Crystal & Symmetry & Case & Method & Remark & Result & observed \\
\hline
ZnGa$_{2}$S$_{2}$TeSe & P1 & - & PBEsol & - & hole conductivity effective mass (directional harmonic mean) 0.300 m0; Voigt–Reuss–Hill shear modulus 25.40 GPa; Young's modulus E in the Hill approximation 63.73 GPa; frequency of the highest optical mode at Γ in the computed cell 340.0 cm^-1; mixing energy relative to ZnGa$_{2}$S$_{2}$Te$_{2}$ and ZnGa$_{2}$S$_{2}$Se$_{2}$ in the P1 structure 4.003 meV per atom; Poisson's ratio (Hill) 0.255 & - \\
NdSeF & P4/nmm & - & TM & - & total magnetic moment per atom 1.00 Bohr magnetons per atom & - \\
Hf$_{5}$TiC$_{3}$N$_{3}$ & P3m1 & neutral nitrogen vacancy (VN) (site 1 of 3), pure-element reservoirs, 36-atom supercell & r2SCAN & doubtful & E$_{form}$ 2.92 eV & - \\
BaSc2S3 & P-3m1 & In substituting for Sc, 1 in 8 & LDA & doubtful: it includes the strain energy of another functional's geometry & substitutional energy 3.95 eV & - \\
Hf2ZrN & Pnna & (110) surface, 9.4 Å film & BEEF-vdW & - & work function Φ 3.49 eV & - \\
uranium oxysulfide (UOS) & P4/nmm & - & TASK & - & highest spin moment of any atom 2.064 Bohr magnetons & ordered moment = 2 μB (PbFCl type, for U) \\
BeHg$_{3}$S$_{4}$ & I$\bar{4}$2m & (100) slab, film 5.6 angstroms in thickness & HSE06 & - & CBM depth below vacuum 4.74 eV & - \\
NaBiZr$_{2}$O$_{6}$ & R3 & nitrogen on the oxygen site (NO) (4-fold site), site fraction 1/18 & N12 & - & calculated energy gap between occupied and unoccupied states 0.714 eV & - \\
DyCd2 & P6/mmm & (11-20) surface, 4.9 Å film & MACE-MPA-0 (machine-learned potential) & - & surface energy γ 0.80 J m-2 & - \\
RuIr6Ga & P4/mmm & Zn substituting for Ga, 1 in 4 & r2SCAN & - & electronic density of states near the Fermi level (within about 0.4 eV) 0.674 states/eV per atom & - \\
Ba$_{2}$PdSe & R$\bar{3}$m & (11$\bar{2}$0) slab, film 9.1 angstroms in thickness & r2SCAN & - & CBM depth below vacuum 2.26 eV & - \\
BaPdO$_{3}$ & C2/m & (010) slab, film 11.3 angstroms in thickness & PBEsol & - & calculated minimum direct energy gap 1.118 eV & - \\
Mo$_{3}$SiGe$_{5}$ & C2 & - & PBEsol & - & average volume per atom 14.6 Å³ per atom & - \\
tungsten diboride (WB$_{2}$) & R$\bar{3}$m & titanium on the tungsten site (TiW), 7.14% Ti doping & BLYP & - & electronic density of states near the Fermi level (within about 0.4 eV) 0.284 states/eV per atom & - \\
ZrMnPt$_{2}$ & - & (100) slab, thickness: approx. 8 Å & PBEsol & - & total magnetic moment per atom 0.93 Bohr magnetons per atom & - \\
FePtNi$_{2}$ & I$\bar{4}$m2 & - & PBEsol & - & lattice parameter along the a axis 3.629 Å; unit cell dimension c 7.240 Å & - \\